Simulation summary

- bare monoclinic-phase HfO2 (001) substrate, surface O atom (bonded to W of the adsorbate; 2.8 Å above the adsorbate-free surface's top heavy atom) beside reacted WF6 (split into F5OW (with O from the slab, on Hf) and F (on Hf)), coverage 0.95 per nm²: r2SCAN on r2SCAN+rVV10 geometries (remark: the surface is metastable, as it has a lower form; other products may be lower; less sure, as electrons probably drifted into a level that the hole pulls down) Bader charge on core-ionised O, counting the hole's positive charge -0.45 e
- α-cristobalite SiO2(101) with 4.9 single silanols per nm², surface O atom (bonded to Si, and to Hf of the adsorbate; 0.4 Å below the adsorbate-free surface's top heavy atom) beside the adsorbed product of the step Hf-O-H* + Zr(NMe2)4 → Hf-O-Zr(NMe2)3* + HNMe2 (earlier: HfCl4 binds at O-H and loses Cl as HCl, then H2O replaces the grafted group's Cl with OH, releasing HCl (three times)), coverage 0.61 per nm²: r2SCAN on r2SCAN+rVV10 geometries (remark: the product may have lower forms) ground-state q_Bader(O) -1.47 e, Bader charge on core-ionised O, counting the hole's positive charge -0.83 e
- bare (1-102) surface of α-Al2O3, surface O atom (bonded to 3 Al; level with the surface's top heavy atom; one of 10 alike): r2SCAN on r2SCAN+rVV10 geometries ground-state q_Bader(O) -1.64 e, Bader charge on core-ionised O, counting the hole's positive charge -0.92 e
- indium gallium zinc oxide InGaZnO4 (P2/m, no. 10), H-vacancy pair (H_i–V_In), Ga and Zn ordered in rows, charge -2, on the In site with 6 O at 2.15 to 2.21 Å: r²SCAN net atomic charge from Bader analysis for one O atom 1.5 Å from the center of the defect -1.30 e, ⟨q_Bader⟩ over 4 O atoms at 2.5 Å from the defect centre -1.29 e, ⟨q_Bader⟩ over 2 In atoms at 2.9 Å from the defect centre 1.94 e, ⟨q_Bader⟩ over 2 O atoms at 3.0 Å from the defect centre -1.28 e, net atomic charge from Bader analysis for one Zn atom 3.1 Å from the center of the defect 1.33 e, net atomic charge from Bader analysis for one In atom 3.2 Å from the center of the defect 1.94 e
- c-In2O3, Mo at the In position (Mo_In), charge +3, on the In site with 6 O at 2.13 to 2.23 Å, atom: O with 1 Mo at 1.86 Å and 3 In at 2.36 to 2.44 Å, 1.9 Å from the defect: r²SCAN O Bader charge q (ground state) -1.12 e, change in O Bader charge relative to the perfect crystal 0.17 e
- monoclinic ZrO2 (P21/c, no. 14), F-Ge pair (F_i–Ge_Zr), charge -3: r²SCAN net atomic charge from Bader analysis for one O atom 1.7 Å from the center of the defect -1.30 e, net atomic charge from Bader analysis for one O atom 2.2 Å from the center of the defect -1.28 e, net atomic charge from Bader analysis for one O atom 2.4 Å from the center of the defect -1.31 e, net atomic charge from Bader analysis for one O atom 2.6 Å from the center of the defect -1.31 e, net atomic charge from Bader analysis for one Zr atom 2.7 Å from the center of the defect 2.67 e, net atomic charge from Bader analysis for one O atom 2.8 Å from the center of the defect -1.31 e